{"formula": "MnNiAl", "sg": "P4/nmm", "xc": "rMS-RPBEl", "volume [Å³/atom]": 11}